Computed values

## Ni2LaGe2 in I4/mmm, No. 139, ε_[001] = +1%, uniaxial
DFT-PBEsol results
volume: 16.9 Å³ per atom